Simulation summary

With a mean-field microkinetic model on r2SCAN+rVV10//rev-vdW-DF2 (worse than guessing on published processes), we obtain for Al3Ta thermal ALD with alternating Ta(CH3O)5 and Al(CH3)3 pulses, Ta(CH3O)5 first, on Al-terminated Al3Ta(110) (doses: 10 Pa for 2 s then 100 Pa for 10 s, with 5 s purges) (remark: this model missed its lab check; the model has no sink for the precursor's carbon, so any that stays limits growth; saturation is unsure, as dense layers rebuild the surface; no growth of Al3Ta, with solid Al2O3 favoured; that may be false, as this functional puts deposition too far uphill) a net Al deposition per ALD cycle at 100 °C of -0.019 atoms/nm² and a net Ta deposition per ALD cycle at 100 °C of 0.00 atoms/nm².
Calculations on thermal ALD of RuAl on Al/Ru-terminated RuAl(110) from [RuCl2(CO)3]2, then Al(CH3)3 (doses: 10 Pa for 2 s then 100 Pa for 10 s, with 5 s purges) with a mean-field microkinetic model on RPBE//rev-vdW-DF2 (worse than guessing on published processes) (remark: this model missed its lab check; growth from the precursor alone may be false; the model has no sink for the precursor's carbon, so any that stays limits growth; saturation is unsure, as dense layers rebuild the surface; no growth of RuAl, with solid C favoured; that may be false, as this functional puts deposition too far uphill) yield a net Al deposition per ALD cycle at 100 °C of 0.00 atoms/nm², a net Ru deposition per ALD cycle at 100 °C of 0.00 atoms/nm², a net Al deposition per ALD cycle at 200 °C of 0.00 atoms/nm², a net Ru deposition per ALD cycle at 200 °C of 0.00 atoms/nm², a net Al deposition per ALD cycle at 300 °C of 0.00 atoms/nm² and a net Ru deposition per ALD cycle at 300 °C of 0.00 atoms/nm².
Calculations on NiAl deposition by thermal ALD with successive exposures of aluminum-terminated NiAl(100) to Ni[MeC(NMe)2]2, Al(CH3)2Cl and H2 (doses: 10 Pa for 2 s then 100 Pa for 10 s then 100 Pa for 10 s, with 5 s purges, Me-amd: N,N'-dimethylacetamidinate) with a mean-field microkinetic model on rev-vdW-DF2 (worse than guessing on published processes) (remark: this model missed its lab check; growth from the precursor alone may be false; the precursor already loosens a ligand as it lands; the model has no sink for the precursor's carbon, so any that stays limits growth; no growth of NiAl, with solid C favoured; that may be false, as this functional puts deposition too far uphill; not yet steady; a gap in growth may be false, as a full layer can jam in the model) yield a net Al deposition per ALD cycle at 100 °C of 0.0063 atoms/nm² and a net Ni deposition per ALD cycle at 100 °C of 0.025 atoms/nm².
Calculations on the thermal ALD recipe for RhAl with RhH(PF3)4 dosed before Al(CH3CH(CH2)CH3)3 on (110)-oriented, Al/Rh-terminated RhAl (doses: 10 Pa for 2 s then 100 Pa for 10 s, with 5 s purges) with a mean-field microkinetic model on optB88-vdW//rev-vdW-DF2 (worse than guessing on published processes) (remark: this model missed its lab check; growth from the precursor alone may be false; saturation is unsure, as dense layers rebuild the surface; the cycles deposit an excess of the co-reactant's metal, with solid C favoured; the co-reactant alone keeps depositing its own metal; not yet steady) yield a net Al deposition per ALD cycle at 400 °C of 4.8 atoms/nm² and a net Rh deposition per ALD cycle at 400 °C of 0.016 atoms/nm².
Calculations on thermal ALD of Ni2Al3 on Al-terminated Ni2Al3(10-11) using Ni(CH2CHCH2)Cp, Al(CH3)2Cl and H2 dosed in that order (doses: 10 Pa for 2 s then 100 Pa for 10 s then 100 Pa for 10 s, with 5 s purges) with a mean-field microkinetic model on rev-vdW-DF2 (worse than guessing on published processes) (remark: this model missed its lab check; growth from the precursor alone may be false; the model has no sink for the precursor's carbon, so any that stays limits growth; no growth of Ni2Al3, with solid C favoured; that may be false, as this functional puts deposition too far uphill; not yet steady) yield a net Al deposition per ALD cycle at 300 °C of 0.038 atoms/nm² and a net Ni deposition per ALD cycle at 300 °C of 0.00 atoms/nm².
With a mean-field microkinetic model on r2SCAN+rVV10//rev-vdW-DF2 (worse than guessing on published processes), we obtain for thermal ALD of CuAl on Al/Cu-terminated η2-CuAl(001) (axes b < c < a) from [Cu(Me-amd)]2, then AlH(CH3)2 (doses: 10 Pa for 2 s then 100 Pa for 10 s, with 5 s purges, Me-amd: N,N'-dimethylacetamidinate) (remark: this model missed its lab check; growth from the precursor alone may be false; the precursor already loosens a ligand as it lands; the model has no sink for the precursor's carbon, so any that stays limits growth; unlimited, CVD-like growth from an endless supply of gas, off the film's composition, with solid C favoured; the amount may depend on the film's assumed reach; the co-reactant alone keeps depositing its own metal) a net Al deposition per ALD cycle at 400 °C of 940000 atoms/nm² and a net Cu deposition per ALD cycle at 400 °C of 82 atoms/nm².
Calculations on thermal ALD of CuAl2 on Al-terminated θ-CuAl2(001) from Cu(P(CH3)3)(acac), then Al(CH3)2Cl, then H2 (doses: 10 Pa for 2 s then 100 Pa for 10 s then 100 Pa for 10 s, with 5 s purges, acac: acetylacetonate) with a mean-field microkinetic model on r2SCAN+rVV10//rev-vdW-DF2 (worse than guessing on published processes) (remark: this model missed its lab check; the precursor already loosens a ligand as it lands; the model has no sink for the precursor's carbon, so any that stays limits growth; saturation is unsure, as dense layers rebuild the surface; the cycles deposit an excess of the co-reactant's metal, with solid Al2O3 favoured; the co-reactant alone keeps depositing its own metal) yield a net Al deposition per ALD cycle at 400 °C of 110 atoms/nm² and a net Cu deposition per ALD cycle at 400 °C of 0.00 atoms/nm².
Calculations on thermal ALD of ZrAl3 on Al-terminated D023-ZrAl3(110) from ZrF4, then Al(CH3)3, then H2 (doses: 10 Pa for 2 s then 100 Pa for 10 s then 100 Pa for 10 s, with 5 s purges) with a mean-field microkinetic model on rev-vdW-DF2 (worse than guessing on published processes) (remark: this model missed its lab check; saturation is unsure, as dense layers rebuild the surface; no growth of ZrAl3, with solid ZrC favoured; that may be false, as this functional puts deposition too far uphill) yield a net Al deposition per ALD cycle at 300 °C of 0.0057 atoms/nm² and a net Zr deposition per ALD cycle at 300 °C of 0.00 atoms/nm².